Computed values

HSE06 hybrid DFT gives Sr3CaS4 (Cmmm) a volume per atom of 26.5 A^3/atom.
DFT (PBEsol) predicts that Mg6IrPd2 (P-3m1) has a volume per atom of 17.0 A^3/atom.